intermetallic Pu<sub>2</sub>Au<sub>2</sub>In (P4/mbm) was studied in r²SCAN (remark: not the ground state), where its computed band gap equals 0.00 eV.
SnPb<sub>4</sub>S<sub>2</sub>Te<sub>3</sub> (I4mm) was studied in HSE06, where its computed band gap equals 0.43 eV.
calcium platinum germanide (CaPtGe<sub>2</sub>) (R-3m) (same cell size and shape as BaPtGe<sub>2</sub>) was studied in r²SCAN, where its mean NN distance equals 2.776 angstrom and its mean distance between the calcium site and the 6 closest atoms equals 3.262 angstrom.
Within rVV10, C<sub>14</sub>H<sub>14</sub>N<sub>4</sub>O<sub>4</sub> (P-1) (P = 4 GPa) (remark: doubtful) is found to have an electron band mass of 1.98 m_0.
intermetallic TaPd<sub>2</sub>Cu (I4/mmm) was studied in GGA-PBEsol, where its C13 equals 177.0 GPa, its C33 equals 342.2 GPa, its C44 equals 107.4 GPa and its Hill-averaged Poisson ratio equals 0.340.
scandium copper oxide (ScCuO<sub>3</sub>) (Pbcm) was studied in MACE-MPA-0 (machine-learned potential), where its formation enthalpy equals -2.09 eV atom⁻¹.
Within r²SCAN, Hf5P4 (I4/m) is found to have a volume per atom of 20.9 Å^3/atom.
Within SCAN, MgBeSnPbP<sub>4</sub> (Aem2) (remark: doubtful) is found to have a direction-averaged hole mass m<sub>h</sub> (harmonic mean) of 0.268 m_0.
Within r²SCAN, MnNi5 (C2/m) is found to have a net magnetic moment μ of 1.15 μB/atom.
ordered PbCd<sub>0.5</sub>Zn<sub>0.5</sub>Se<sub>2</sub> (Pm) was studied in HSE06, where its smallest first-neighbour distance of zinc equals 2.487 angstrom and its first-shell Zn bond distance (max.) equals 2.521 angstrom.
Within GGA-PBEsol, intermetallic Ag<sub>9</sub>InSn<sub>2</sub> (P-6m2) is found to have a computed band gap of 0.00 eV.
ordered In<sub>1.5</sub>Al<sub>1.5</sub>As<sub>2</sub>Bi (Cm) (same cell size and shape as In<sub>3</sub>Al<sub>3</sub>As<sub>4</sub>Sb<sub>2</sub>) was studied in r²SCAN, where its mean NN distance equals 2.547 angstrom and its mean distance between the bismuth site and the 4 closest atoms equals 2.727 angstrom.